DFT results

Q: What does linear response in LDA give for CaP₂Ru₂ (#139)?
A: The highest Stoner factor is 0.34.

Task: estimate the linear response in LDA result for MoSc₂Tc₇Zr₂ (#160).
Answer: highest Stoner factor 0.48

Task: estimate the linear response in LDA result for LiPdTl2 (Fm-3m).
Answer: highest Stoner factor 0.23

Q: What does linear response in LDA give for Tc₂Zr (#227)?
A: The highest Stoner factor is 0.47.